Calculated properties

[r2SCAN+rVV10] low-cristobalite SiO2(101) carrying 4.9 single (Q³) SiOH groups per 100 Å², reaction O-SiH2(NHtBu)* + HCOOH → O-SiH2(O2CH)* + tBuNH2 (co-reactant's ligand exchange; following O-H* + SiH2(NHtBu)2 → O-SiH2(NHtBu)* + tBuNH2; the grafted Si is bonded to one O of the surface), 1.63 nm² cell (remark: this method missed its lab check on barriers; a barrierless path may exist; a higher saddle may lie on the way; a lower path may exist; the saddle covers only a later part of the step): activation barrier (from the adsorbed state) = 0.32 eV, transition-state energy (relative to the separated reactants) = -0.41 eV, overall barrier (largest rise from any state to a later one, desorption included) = 0.75 eV